Calculated properties

[r2SCAN+rVV10] SiO2(101) (α-cristobalite, single SiOH: 4.9 nm⁻²), Al atom (in AlCl3HHfO2; bonded to 2 O, and to 2 O of the surface) of the adsorbed product of the step Al-O-H* + HfCl4 → Al-O-HfCl3* + HCl (earlier: AlMe3 monomer binds at O-H and loses Me as CH4, then H2O replaces the grafted group's Me with OH, releasing CH4 (twice)), adsorption density 0.61 nm⁻² (remark: the product may have lower forms): min. Al-O bond distance = 1.72 Å, max. Al-O bond distance = 1.73 Å, smallest r(Al–O) to a substrate atom = 1.71 Å, maximum Al–O bond distance to the substrate = 1.93 Å, vertical offset Δz from the highest non-H atom of the pre-adsorption surface = 0.8 Å
[scalar-relativistic LDA] two-atom system of uncharged Ge and Zr in free space, lowest-lying state found, measured from the free-atom dissociation limit (remark: not checked against measurements): E_int at R = 1.3 Å = 38.97 eV, E_int at R = 1.4 Å = 24.38 eV, E_int at R = 1.5 Å = 14.73 eV, E_int at R = 1.6 Å = 8.270 eV, E_int at R = 1.8 Å = 0.728 eV, E_int at R = 2 Å = -2.522 eV
[LAK on r2SCAN geometries] amorphous In-Zn oxide (In:Zn = 1:2), O atom (bonded to 2 In and 2 Zn; 3.31 Å from the defect) at interstitial H (charge -1; as a hydroxyl; nearest metals In at 2.6 Å, Zn at 2.7 Å, In at 2.8 Å, Zn at 2.8 Å and Zn at 2.9 Å) (remark: such values missed their lab check; a learned potential made the glass; metals trap two of the electrons, and in HSE06 such forms are almost never as stable as charge +1; includes a lasting rearrangement of the glass): ¹⁷O NMR quadrupolar coupling parameter C_Q = -1.86 MHz
[DFT (r2SCAN)] a-InGaZnO4, In atom (bonded to 6 O; 3.44 Å from the defect) at interstitial H (charge +1; as a hydroxyl; nearest metals In at 2.5 Å, Ga at 2.6 Å, Ga at 2.7 Å, Zn at 2.7 Å and In at 3.0 Å) (remark: such values missed their lab check, which had only other elements; a learned potential made the glass): QCC C_Q for In-115 = 164 MHz, asymmetry parameter η of the electric field gradient tensor = 0.80
[DFT (r2SCAN)] amorphous oxide with a metal composition of In:Ga:Zn = 2:1:3, O atom (bonded to 2 In and 1 Ga; 3.31 Å from the defect) at interstitial H (charge -1; as a hydroxyl; nearest metals Zn at 2.4 Å, Zn at 2.5 Å, In at 2.6 Å, In at 2.6 Å and In at 2.7 Å) (remark: not checked against measurements; a learned potential made the glass; metals trap two of the electrons, and in HSE06 such forms are almost never as stable as charge +1; includes a lasting rearrangement of the glass; without the cell's charged background, about 0.2 eV higher per unit of positive charge; with the core hole its sign may differ): initial-state contribution to the O 1s binding energy shift from the average over O atoms in the defect-free film = -0.03 eV, initial-state ΔBE(O 1s) vs. the same atom without the defect = -0.16 eV
[transition-state theory on HSE06-D3(BJ)//r2SCAN+rVV10] amorphous Al2O3 with 7.2 OH per nm², reaction [C8H17S]* + Mo(CO)6 → [C8H17S]Mo(CO)5* + CO at a full inhibitor layer of 1-octanethiol (bound by OctSH + OH* → C8H17S* + H2O; 4.5 per nm²), 1.11 nm² cell, gas at 10 Pa (remark: not checked against measurements; a higher saddle may lie on the way; an unconfirmed saddle; one patch of a glass that a learned potential made; the separated products may be too high; the slab has a lower form; with estimated vibrations): log10 of the site-normalised net rate (s⁻¹) at 150 °C, parallel reactions not considered = -27.4, log10 of the site-normalised net rate (s⁻¹) at 250 °C, parallel reactions not considered = -22.2, log10 of the site-normalised net rate (s⁻¹) at 350 °C, parallel reactions not considered = -18.7
[HSE06 on r2SCAN geometries] a-Ga2O3, O atom (bonded to 3 Ga; 2.46 Å from the defect) at an O vacancy (charge +2; the missing O was bonded to 3 Ga; nearest metals Ga at 2.1 Å, Ga at 2.1 Å, Ga at 2.3 Å, Ga at 2.7 Å and Ga at 3.1 Å) (remark: such values missed their lab check; a learned potential made the glass): ¹⁷O NMR quadrupolar coupling parameter C_Q = 6.28 MHz
[HSE06 on r2SCAN+rVV10 geometries] polar Pca2₁ phase of ZrO2 with 6.25 cat.% Mg and compensating vacancies on 3.12% of O sites, stress-free, Zr30Mg2O62 SQS supercell, one configuration (remark: not checked against measurements): theoretical energy gap (counting any defect levels) = 5.25 eV
[ωB97M(2) with measured sublimation enthalpies] reaction RuCl2(CO)3(g) + 1/2 N2H4(g) → Ru(s) + 3 CO(g) + 1/2 N2(g) + 2 HCl(g) (remark: the same calculation in ωB97M-V missed its lab check): reaction enthalpy at 298 K = 0.82 eV
[harmonic transition-state theory on r2SCAN+rVV10//rev-vdW-DF2] the reaction SiCl* → Cl* + Si* on Rh(111) (remark: the same calculation in rev-vdW-DF2 missed its lab check on barriers; the slab's lower magnetic state isn't used): log₁₀ of the forward rate constant kf (s⁻¹) at 200 °C = 4.2, log₁₀ of the forward rate constant kf (s⁻¹) at 300 °C = 5.6, log₁₀ of the forward rate constant kf (s⁻¹) at 400 °C = 6.7, log10 kb (s⁻¹ per site, unit coverages) at 300 °C = 6.0
[r2SCAN ΔSCF on r2SCAN+rVV10 geometries] ZrO2(-111) (monoclinic, clean surface), surface Zr atom (bonded to 5 O, and to 2 F of the adsorbate; 0.7 Å below the adsorbate-free surface's top heavy atom; one of 2 alike) beside reacted F2 (split into 2 × F (on Zr)), adsorption density 0.75 nm⁻² (remark: its lab check passed, but had no case like this; its calibration, in a metal, may not carry over; other products may be lower; less sure for a transition metal in a compound): Zr 3d5/2 core-level binding energy (CLBE, from the surface's pre-adsorption vacuum level, aligned to one measured peak) = 187.28 eV
[DFT-PBEsol] Sc-doped AlN in the planar-constrained layered hexagonal phase (50% cation substitution, dopants sequentially filling neighboring (0001) planes), σ = 0, Al24Sc24N48 supercell: cell length a = 3.552 Å, cell parameter c = 4.231 Å